Calculated properties

According to r2SCAN meta-GGA, MgGe2O5 in P-1 has a phonon free energy at 50 K of 79 meV atom⁻¹, a phonon free energy at 100 K of 78 meV atom⁻¹, a phonon free energy at 200 K of 72 meV atom⁻¹, a phonon free energy at 298 K of 60 meV atom⁻¹, a phonon free energy at 600 K of -11 meV atom⁻¹ and a phonon free energy at 1000 K of -160 meV atom⁻¹.